{"compound": "a shorted capacitor of polar (Pca21) Hf0.5Zr0.5O2 (001) between Mo(110) electrodes", "system": "8 cation planes thick, ordered alloy, bcc Mo strained to fit the film, abrupt single-domain model, polarization counted from cubic fluorite, with 1/2 F added for each outermost cation at its top interface, polarized away from the top interface", "method": "r²SCAN+rVV10", "remark": "not checked against measurements", "out-of-plane zero-field polarization of the structure in the film's middle (counted from cubic fluorite) [μC/cm²]": 56.7, "electric displacement field in the film's middle [μC/cm²]": 56.9, "out-of-plane strain in the film's middle (relative to the bulk at the same in-plane lattice) [%]": -0.1, "mean out-of-plane polar cation-anion offset in the bulk [Å]": 0.29}
{"compound": "hexagonal Ru", "space_group": "No. 194", "system": "constant hydrostatic P = −2 GPa, tension ∥ [0001], other σ_ij relaxed, σ and ε referenced to the state under P alone", "method": "r²SCAN", "remark": "past the first instability in r2SCAN", "distance between the Ru-Ru neighbours that the load stretches most (at 22.5% tensile strain) [Å]": 3.018}
{"compound": "amorphous HfO2 with 6.7 F/nm²", "system": "ligand transfer F* + AlH(CH3)2 → H* + AlF(CH3)2, which hands H to a top Hf atom (originally bonded to 5 F and 1 O), 1.19 nm² slab cell", "method": "transition-state theory on HSE06-D3(BJ)//r²SCAN+rVV10", "remark": "r2SCAN+rVV10 missed its lab check on barriers; a higher saddle may lie on the way; a lower path may exist; one patch of a glass that a learned potential made; the barrier may be largely the molecule's release from another site; the products lie above the transition state; the surface is metastable, as it has a lower form", "log10 of the rate constant of crossing the barrier in s⁻¹ (from the adsorbed state, 150 °C)": -4.4, "log10 of the rate constant of crossing the barrier in s⁻¹ (from the adsorbed state, 250 °C)": -1.3, "log10 of the rate constant of crossing the barrier in s⁻¹ (from the adsorbed state, 350 °C)": 0.8}
{"compound": "CHNH* → CH* + NH* on Cu(111)", "method": "r²SCAN+rVV10//rev-vdW-DF2", "remark": "the same calculation in rev-vdW-DF2 missed its lab check", "activation barrier from the adsorbed reactant [eV]": 1.43}
{"compound": "diamond cubic Si", "space_group": "Fd-3m", "system": "interstitial Sc, charge +2, spin 1/2, about C3v symmetry, nucleus: Si with 4 Si at 2.35 to 2.47 Å and 1 Sc at 2.77 Å, 2.77 Å from the atom with the most spin, mean of 3 alike", "method": "PBEsol on HSE06 geometries", "remark": "the isotropic part lacks core polarization", "isotropic ²⁹Si hyperfine coupling a [MHz]": 3.77, "axial ²⁹Si hyperfine coupling b (A∥ = a + 2b) [MHz]": -0.97}
{"compound": "cubic W", "space_group": "No. 229", "system": "unsupported 1.35-nm-thick nanosheet with (110) faces, made, thickness of 6 atomic planes", "method": "r²SCAN", "remark": "not checked against measurements", "excess energy over the bulk crystal (0 K) [eV/atom]": 0.521, "excess energy per nominal surface area (0 K) [J/m²]": 3.52}
{"compound": "Ti-doped tetragonal ZrO2 (P42/nmc) with 6.25% of the cation sites substituted", "system": "epitaxially strained to the (001) plane of the polar phase at 0% biaxial strain, in its own lowest-energy orientation, single Zr30Ti2O64 SQS", "method": "r²SCAN", "remark": "not checked against measurements", "mean optical permittivity": 5.10}
{"compound": "gaseous Si(CH2SiMe3)F3", "system": "name: trifluoro(trimethylsilylmethyl)silane", "method": "binary-encounter-Bethe (BEB) theory on Hartree-Fock orbitals with an ωB97M-V threshold", "remark": "not checked against measurements", "total electron-impact ionization cross section at 100 eV [Å²]": 18.3, "total electron-impact ionization cross section at 200 eV [Å²]": 15.1, "total electron-impact ionization cross section at 500 eV [Å²]": 9.13, "total electron-impact ionization cross section at 1000 eV [Å²]": 5.61}
{"compound": "otherwise bare NiSi(010) slab (Pnma, with b the smallest lattice parameter) carrying 0.9 Cl adatoms per nm²", "system": "reaction Cl(g) → Cl(surface), 1.13 nm² slab cell", "method": "RPBE//r²SCAN+rVV10", "remark": "not checked against measurements; the starting surface has a lower form", "mean reaction energy (from zero up to this coverage) [eV]": -3.36}
{"compound": "the reaction CCHCHCHCC* → CCHCHCHC* + C* on Al/Sc-terminated Al3Sc(111)", "method": "harmonic transition-state theory on rev-vdW-DF2", "remark": "this method missed its lab check on barriers; an adsorbed atom has sunk below the surface", "log10 of the backward rate constant in s⁻¹ (300 °C, per site at unit coverages)": 2.7}
{"compound": "methylated amorphous SiO2 (a model of SiOCH), with 2.8 Si-CH3 and 1.4 OH per nm²", "system": "reaction O-H* + SnCl4 → O-SnCl3* + HCl, 1.45 nm² cell, gas at 10 Pa", "method": "transition-state theory on r²SCAN+rVV10", "remark": "not checked against measurements; one patch of a glass that a learned potential made; the slab may have a lower form", "Arrhenius activation energy of desorption of the gaseous product (250 °C) [eV]": 0.24, "log10 of the prefactor of desorption of the gaseous product in s⁻¹ (250 °C)": 14.4, "log10 of the rate constant of desorption of the gaseous product in s⁻¹ (250 °C)": 12.1}
{"compound": "gas-phase dissociation WF5(NHMe)⁺ → WF5⁺ + NHMe", "method": "ωB97M-V//ωB97X-D3(BJ)", "remark": "not checked against measurements; the ion is at best metastable", "dissociation energy at 0 K [eV]": 2.72}
{"compound": "AlN (amorphous)", "system": "one Ar atom, saddle point at one simulation cell's bottleneck, ring of 5 Al + 5 N, centred 1.44 Å from the closest atom of the pristine glass, closest contact Ar···Al 2.21 Å", "method": "r²SCAN+rVV10", "remark": "a learned potential made the glass; bonds of the glass change; a lower path may be missing", "harmonic wavenumber of the guest with the glass held still (highest mode) [cm-1]": 390, "harmonic wavenumber of the guest with the glass held still (2nd highest mode) [cm-1]": 190}
{"compound": "amorphous ternary oxide containing indium and zinc in a mole ratio of 1 to 1", "system": "O atom (bonded to 2 In and 2 Zn at 1.97 to 2.23 Å), defect-free quenched configuration #3", "method": "r²SCAN with semicore states", "remark": "such values missed their lab check; a learned potential made the glass", "quadrupole coupling C_Q of ¹⁷O [MHz]": -1.81}
{"compound": "beta-Ga2O3", "space_group": "No. 12", "system": "Fe at an interstitial site, +1 charge state with 3 unpaired e⁻", "method": "HSE", "distance from Fe to O (the nearest O) [Å]": 1.82, "distance from Fe to O (the 2nd nearest O) [Å]": 2.00, "distance from Fe to O (the 3rd nearest O) [Å]": 2.02, "distance from Fe to Ga (the nearest Ga) [Å]": 2.35}
{"compound": "O interstitial in amorphous Ga-Zn-O (Ga:Zn = 1:2)", "system": "charge 0, as a peroxide ion, with O bonded to Zn at 1.97 Å, Zn at 2.04 Å, Zn at 2.20 Å, and O bonded to Zn at 2.01 Å, Ga at 2.20 Å, Zn at 2.50 Å", "method": "r²SCAN", "remark": "a learned potential made the glass", "O-O bond length [Å]": 1.496, "highest harmonic wavenumber of the defect's atoms, with the host held [cm-1]": 852, "mean Bader charge of that O [e]": -0.71}